Computed values

InGaZnO4 (amorphous), O atom (bonded to 1 In and 2 Zn; 3.90 Å from the defect) at interstitial H (charge +1; as a hydroxyl; nearest metals Zn at 2.3 Å, Zn at 2.6 Å, Zn at 2.6 Å, Zn at 2.7 Å and Ga at 2.8 Å) / r2SCAN (remark: not checked against measurements; a learned potential made the glass; without the cell's charged background, about 0.2 eV higher per unit of positive charge; with the core hole its sign may differ) / O 1s BE shift (initial state only) vs. mean O BE of the defect-free film: -0.64 eV / change in the atom's initial-state O 1s binding energy on introducing the defect: -0.12 eV